Calculated properties

crystal	symmetry	case	theory	remark	result
zinc-blende GaAs	F-43m	As on Ga's site next to C on As's site, charge 0, C3v symmetry, local vibrational mode: the highest of 2, 2-fold degenerate	r2SCAN meta-GGA	-	¹²C→¹³C isotope shift of the harmonic frequency for the defect's C atom -19.2 cm-1
planar-constrained hexagonal h-Al0.75Sc0.25N doped with Si on 6.25% of cation sites and charge-balanced by 2.08% cation vacancies	-	clamped to the wurtzite phase's (0001) plane at +2% biaxial strain, one quasi-random Al32Sc12Si3N48 cell	HSE06 on r2SCAN+rVV10 geometries	not checked against measurements	valence band offset (this phase's VBM minus the wurtzite film's, aligned on the anions) 0.65 eV; conduction-band minimum (CBM) position vs. that of the WZ film, with energies lined up at the anions -0.24 eV
GaN in the flat-layer P6_3/mmc-type hexagonal structure (planarity imposed), with Ca on 16.7% and Sn on 16.7% of cation sites	-	stress-free, one quasi-random Ga32Ca8Sn8N48 cell	r2SCAN meta-GGA	not checked against measurements	lattice parameter a 3.491 Å; c lattice parameter 4.746 Å
HfZrO4	Pc	Mg on Hf's site next to N on O's site, polar orthorhombic phase, Hf and Zr in alternate (001) planes, charge +2, spin 1/2, on the O site with 2 Hf and 1 Zr at a mean 2.11 Å, about C1 symmetry, nucleus: Hf with 6 O at 2.06 to 2.24 Å and 1 N at 2.31 Å, 2.31 Å from the atom with the most spin	HSE06 hybrid DFT	the isotropic part lacks core polarization	isotropic hyperfine coupling constant of ¹⁷⁷Hf -8.33 MHz; ¹⁷⁷Hf anisotropic hyperfine parameter b (A∥ = a + 2b) 0.93 MHz
beta-Ga2O3	C2/m	K on Ga's site, charge +1, spin 3/2, on the Ga site with 4 O at a mean 1.84 Å, about C1 symmetry, nucleus: O with 2 Ga at 1.98 to 1.99 Å and 1 K at 2.22 Å, with the most spin	PBEsol on HSE06 geometries	a lower, rearranged state exists	¹⁷O A_iso -9.97 MHz; axial component of the ¹⁷O hyperfine tensor, (A∥ − A_iso)/2 -34.5 MHz; ¹⁷O quadrupolar coupling constant C_Q -9.12 MHz; integrated spin magnetization in the atom's Voronoi volume 0.679 electrons
Cu	Fm-3m	Sb diffusion by exchange with a vacancy, on Cu's site, paired with a vacancy of Cu	optB86b-vdW on r2SCAN geometries	the same calculation in r2SCAN missed its lab check on differences between solutes	activation energy of diffusion with equilibrium vacancies 1.55 eV; extrinsic diffusion activation energy (fixed vacancy concentration) 0.41 eV
clean hexagonal La2O3(0001)	-	S atom (in F4S; bonded to 4 F) of reacted SF6 (split into F4S (on La) and 2 × F (on La)), coverage 0.83 per nm²	PBEsol ΔSCF on r2SCAN+rVV10 geometries	its lab check passed, but had no case like this; other products may be lower; a little less sure, as it converged slowly; functionals disagree widely	binding energy E_b of the sulfur 2p3/2 level with respect to the vacuum level of the surface without adsorbates (calibrated to one measured line) 174.16 eV
wurtzite AlN	P63mc	Ge on Al's site next to Mg on Al's site, in its lowest form at each charge	HSE06 hybrid DFT	not checked against measurements	formation energy relative to the unstrained crystal at -1.5% hydrostatic volume strain, defect charge 0 101 meV; formation energy relative to the unstrained crystal at +1.5% hydrostatic volume strain, defect charge 0 -100 meV; E_form(ε_biax = -2%) − E_form(ε_biax = 0), (001) plane, q = 0 204 meV; E_form(ε_biax = +2%) − E_form(ε_biax = 0), (001) plane, q = 0 -213 meV; change in defect formation energy at -1% strain under uniaxial stress along [100] for charge state 0, most favorable orientation 34 meV; change in defect formation energy at +1% strain under uniaxial stress along [100] for charge state 0, most favorable orientation -43 meV
amorphous phase of ZnSnO3	-	reaction Zn-O + H2 → Zn-H + H-O of one molecule with one Zn-O bond, at one 2.07 Å bond picked for a low transition state, with the attacked Zn bonded to 4 O, and the leaving O to 3 Zn and 1 Sn at angles of 97°, 111° and 125° to the bond	PBE0-D3(BJ) on r2SCAN+rVV10 geometries	barely checked against measurements; a learned potential made the glass; other bonds change too; probably about 0.2 eV too low, to judge by coupled cluster on molecules; the search is unsure in glasses with a metal; reducing the cations instead may be far more favourable	activation energy E_a from the lowest-energy pre-reaction state at the bond 0.37 eV
Ti diffusion along the Σ13 (31-40)[0001] symmetric tilt grain boundary in hcp Ru	-	-	DFT (PBEsol)	the same calculation in r2SCAN missed its lab check	activation energy for diffusion along [0001] (including any defect formation energy) 3.39 eV; activation energy for diffusion along [5-720] (including any defect formation energy) 3.48 eV
bare monoclinic-phase HfO2 (-111) substrate	-	C atom (in C4H9O; bonded to 3 H and C; one of 3 alike) of reacted tBuOH (split into C4H9O (on Hf) and H (on O)), coverage 0.76 per nm²	r2SCAN+rVV10	other products may be lower	carbon–hydrogen bond length 1.09 Å; r(C-C) 1.53 Å; height above the topmost non-hydrogen atom of the adsorbate-free surface 2.8 Å
amorphous 3:2:1 indium-gallium-zinc oxide	-	O atom (neighbours In at 2.08 Å (which has 5 O), In at 2.12 Å (6 O), In at 2.15 Å (6 O), In at 2.18 Å (6 O)), defect-free, quenched sample 8	HSE06 ΔSCF on r2SCAN geometries	not checked against measurements; a learned potential made the glass	O 1s core-level shift (CLS) from the mean O binding energy in the pristine film -0.18 eV
theta-Al2O3	C2/m	F_O-F_O, in its lowest form at each charge	HSE06 hybrid DFT	the pair may not be bound; not checked against measurements	charge-state transition level (+2/0) referenced to the VBM 5.32 eV; pressure coefficient of ε(+2/0) − E_V 7 meV/GPa; pressure derivative of the (+2/0) level depth below the conduction-band minimum 38 meV/GPa
Ir(CH2CHCH2)3(ads) → Ir(CH2CHCH2)2(CH2CCH2)(ads) + H(ads) on Ir(111) at a CH2CHCH2 precoverage of 1.9 nm⁻²	-	1.61 nm² cell	optB88-vdW//rev-vdW-DF2	the same calculation in rev-vdW-DF2 missed its lab check on clean surfaces' barriers; it binds differently on the clean surface	difference in gas-referenced transition-state energy between the covered and clean surfaces (covered − clean) 0.38 eV
OH/4H-SiC(0001) (1 ML, Si on-top sites)	-	band of the O-H stretch of hydrogen-bonded OH bonded to Si (the highest in wavenumber of 3 such; 3 modes per cell) at the reacting site after the step O-H* + HfCl4 → O-HfCl3* + HCl, 1.0 nm² cell	rev-vdW-DF2	an idealized termination; the product may have lower forms	harmonic vibrational frequency (intensity-weighted average) 3529 cm-1
reaction MeCpH* → (MeCp)* + H* on Al-terminated D023-ZrAl3(110)	-	MeCpH: 1-methylcyclopentadiene	rev-vdW-DF2	-	C–H distance in the transition state, breaking bond 1.44 Å; transition-state imaginary-mode wavenumber with immobile slab atoms, sign dropped 1078 cm-1; q_ads(TS), net Bader charge -0.61 e; change in forward activation energy on including zero-point energy -0.19 eV
ordered Mg0.25Zn0.75Se	P-43m	point defect K_Mg, an ordered alloy	DD-RSH-CAM	this method missed its lab check	charge-state transition level (+1/-1) referenced to the VBM 0.96 eV; charge-state transition level (+1/-1) under the CBM 2.42 eV
aqueous cleavage of the Si-Sb bond of SiH2(OH)-SbH2 (a cluster model of antimony-doped silicon) by water (helped by NH3)	-	3 further explicit waters, etchant at 1 mol/L, associative path	ωB97M-V/SMD//B3LYP-D4	this method missed its lab check	ΔG of the product complex vs. separated reactants (25 °C) -46.0 kJ/mol
a-HfO2-coated a-In3GaZn2O8	-	O atom (bonded to 1 H at 0.96 Å, 1 Zn at 2.07 Å and 2 Hf at 2.28 to 2.53 Å; bonded to the added H; 0.3 Å into the amorphous In3GaZn2O8 from the interface) at N on O's site with added H (charge +6; 1.2 Å into the amorphous In3GaZn2O8 from the interface) in a stack	HSE06 ΔSCF	atoms' shifts narrowly missed their lab check; one small model of the interface; includes a wider rearrangement of the stack; atoms move off their sites	ΔE_B(O 1s) referenced to the average line position inside the a-In3GaZn2O8 layer without the defect 2.47 eV
amorphous Ga-Zn-O with Ga:Zn = 1:2	-	Ga atom (bonded to 5 O; 3.85 Å from the defect) at an O vacancy (charge 0; the missing O was bonded to 2 Ga and 1 Zn; nearest metals Zn at 1.5 Å, Ga at 1.9 Å, Ga at 2.4 Å, Zn at 3.2 Å and Zn at 3.4 Å)	LAK on r2SCAN geometries	such values missed their lab check; a learned potential made the glass	quadrupole interaction constant C_Q of the ⁷¹Ga nucleus -15.6 MHz
single interstitial Y atom in a-SiOCN:H with 11% H	-	charge +3, mean over cells' lowest sites	r2SCAN meta-GGA	the glass is a bond-switching model	Bader charge of Y 2.33 e; net spin moment 0.0 μ_B
hydroxylated monoclinic ZrO2(001) surface (7.5 bridging OH/nm²)	-	surface Zr atom (bonded to 6 O, and to N of the adsorbate; 1.0 Å below the adsorbate-free surface's top heavy atom) beside the adsorbed product of the step O-H* + O-Hf(NEtMe)3* → (O)2Hf(NEtMe)2* + HNEtMe (earlier: Hf(NEtMe)4 binds at O-H and loses NEtMe as HNEtMe), coverage 0.93 per nm²	PBEsol ΔSCF on r2SCAN+rVV10 geometries	its lab check passed, but had no case like this; the product may have lower forms; less sure for a transition metal in a compound	Zr 3d5/2 binding energy shift relative to the substrate peak -0.09 eV
product complex of the gas-phase protolysis Cu(P(CH3)3)Cp + N2H4 → Cu(P(CH3)3)(NH2NH) + CpH	-	singlet	ωB97M-V//ωB97X-D3(BJ)	not checked against measurements	enthalpy relative to the separated reactants at 298 K 72.9 kJ/mol
amorphous TiSi2O6	-	reaction Ti-O + NH3 → Ti-NH2 + H-O of one molecule with one Ti-O bond, at one 1.93 Å bond picked as typical, with the attacked Ti bonded to 5 O, and the leaving O to 3 Ti at angles of 92° and 128° to the bond	r2SCAN+rVV10	barely checked against measurements; a learned potential made the glass; other bonds change too; probably about 0.2 eV too low, to judge by coupled cluster on molecules; the search is unsure in glasses with a metal; includes the molecule's move from another atom, where it may react more easily	activation energy E_a from the lowest-energy pre-reaction state at the bond 2.19 eV